rev-vdW-DF2 run on α-cristobalite SiO2(101) surface with 4.9 single silanol groups per nm², band of the bend of CH bonded to two C and Hf (mixed with the C-C stretch of CH bonded to two C and Hf; the 2nd highest in wavenumber of 4 such; 6 modes per cell) at the reacting site after the step O-H* + Hf(MeCp)2Me(OMe) → O-Hf(MeCp)2Me* + MeOH, computational cell 1.6 nm² in area (remark: such values missed their lab check in r2SCAN+rVV10; the product may have lower forms) finished: intensity-weighted harmonic frequency ΣI_iω_i/ΣI_i = 1042 cm^-1
r²SCAN run on near-interface V_N–F defect in the SiO2/GaN(1-100) stack, 0.5 angstroms inside the GaN from interface 1 (remark: one site in one model; the defect moves or rebonds away from this site; includes a wider rearrangement of the stack; not checked against measurements) finished: E_B for F relative to F_i 5.2 Å into GaN (E_F at GaN VBM, E_B > 0 bound) = 3.49 eV
HSE06 on r2SCAN geometries run on amorphous In-Ga-Zn oxide (In:Ga:Zn = 1:1:4), H atom (neighbours Zn at 1.67 Å (which has 3 O), Zn at 1.67 Å (3 O); nearest O at 2.64 and 2.73 Å) at an O vacancy holding two H (charge 0; as two H on metals; the missing O was bonded to 2 In and 2 Zn; nearest metals In at 2.0 Å, Zn at 2.1 Å, Zn at 2.2 Å, In at 2.9 Å and Ga at 3.1 Å) (remark: such values missed their lab check, which had only other elements; a learned potential made the glass) finished: ²H C_Q = 0.074 MHz, quadrupolar asymmetry parameter η_Q = 0.30
PW6B95-D3(BJ)//ωB97X-D3(BJ) run on gas-phase reaction between Hf(CH3O)4 and atomic Cl yielding Hf(CH3O)3(HCHO) and HCl by abstraction (remark: the same calculation in ωB97M-V missed its lab check on transition metals' reaction enthalpies) finished: 298 K reaction enthalpy = -41.2 kJ mol⁻¹
harmonic transition-state theory on optB88-vdW//rev-vdW-DF2 run on Ni(CH2CHCH)* → Ni* + CH2CHCH* on the Al-terminated (100) surface of NiAl (remark: the same calculation in rev-vdW-DF2 missed its lab check on barriers) finished: log10(k_1/s⁻¹), forward step, T = 200 °C = 9.4, log10(k_1/s⁻¹), forward step, T = 300 °C = 10.0, log10(k_1/s⁻¹), forward step, T = 400 °C = 10.5, log10 of the site-normalized backward rate constant in s⁻¹ at unit coverages, 300 °C = 8.6
r²SCAN run on amorphous In-Ga-Zn oxide (In:Ga:Zn = 1:1:2), O atom (bonded to 1 In, 1 Ga and 1 Zn; 3.59 Å from the defect) at an O vacancy (charge 0; the missing O was bonded to 1 Ga and 2 Zn; nearest metals Zn at 1.6 Å, Ga at 1.6 Å, Zn at 2.1 Å, Zn at 3.3 Å and Ga at 3.3 Å) (remark: not checked against measurements; a learned potential made the glass; includes a lasting rearrangement of the glass; with the core hole its sign may differ) finished: initial-state O 1s core-level binding energy shift relative to the O average in the defect-free film = -0.03 eV, initial-state O 1s core-level shift (CLS) from the same atom's binding energy in the pristine structure = -0.25 eV
r²SCAN run on amorphous In2O3, In atom (neighbours O at 2.14, 2.14, 2.16, 2.18 and 2.34 Å; H at 2.04 Å; nearest metal In at 3.14 Å; 2.04 Å from the defect) at an O vacancy holding one H (charge +1; as H on metal; the missing O was bonded to 4 In; nearest metals In at 2.2 Å, In at 2.3 Å, In at 2.3 Å, In at 2.6 Å and In at 3.9 Å) (remark: not checked against measurements; a learned potential made the glass; without the cell's charged background, about 0.2 eV higher per unit of positive charge; with the core hole its sign may differ) finished: initial-state In 1s core-level binding energy shift relative to the In average in the defect-free film = 0.28 eV, initial-state In 1s core-level shift (CLS) from the same atom's binding energy in the pristine structure = 0.30 eV
BEEF-vdW on rescaled rev-vdW-DF2 geometries run on outward diffusion of N at the Ru(10-10) surface, the most weakly bound atom of an adsorbed layer of 4.3 N atoms/nm² (3 per cell), with the others left on the surface, from its most stable site 2.15 to 4.3 Å deep to that up to 2.15 Å deep (remark: not checked against measurements) finished: overall ΔE‡ (no ZPE correction) = 1.22 eV
r²SCAN run on 4H-silicon carbide, Ti_Si-Mg_Si complex, 4H polytype, charge -2, C1 symmetry, atom: the defect's Mg, with 4 C as neighbours finished: on-site force constant along the stiffest axis (all other atoms fixed) = 14.9 eV/Å², middle eigenvalue of the on-site force-constant matrix with all other atoms held fixed = 14.3 eV/Å², on-site force constant along the softest direction (all other atoms fixed) = 13.2 eV/Å²
HSE06 on r2SCAN geometries run on amorphous In-Zn oxide (In:Zn = 5:1), O atom (bonded to 4 In; 3.35 Å from the defect) at interstitial H (charge -1; as a hydroxyl; nearest metals Zn at 2.5 Å, In at 2.6 Å, In at 2.9 Å, In at 2.9 Å and In at 3.0 Å) (remark: such values missed their lab check; a learned potential made the glass; it may ionize in a larger cell; metals trap two of the electrons, and in HSE06 such forms are almost never as stable as charge +1) finished: ¹⁷O quadrupole coupling C_Q (eQV_zz/h) = -1.89 MHz
transition-state theory on r2SCAN+rVV10 run on clean Ge(001)-(2×1) surface, reaction GeH3CH3(g) → GeH2CH3* + H* (dissociative adsorption) at neighbouring atoms of two dimers in one row (bare Ge and bare Ge), slab model with a 2.56 nm² lateral cell (remark: this method missed its lab check on barriers) finished: base-10 logarithm of the per-site rate (s⁻¹, per free site) of barrier crossing from the gas at 1 Torr and 300 °C = 0.5, base-10 logarithm of the per-site rate (s⁻¹, per free site) of barrier crossing from the gas at 1 Torr and 400 °C = 0.7, base-10 logarithm of the per-site rate (s⁻¹, per free site) of barrier crossing from the gas at 1 Torr and 500 °C = 0.8, log10 of the rate constant in s⁻¹ from the adsorbed state at 300 °C = 6.7, log10 of the rate constant in s⁻¹ from the adsorbed state at 400 °C = 7.6, log10 of the rate constant in s⁻¹ from the adsorbed state at 500 °C = 8.2
rev-vdW-DF2 run on adsorbed Sn monomer on ML 1T-PtS2 (remark: the same calculation in r2SCAN+rVV10 missed its lab check on metal adatoms) finished: energy change on adsorbing an isolated atom on the surface (negative if bound) = -1.869 eV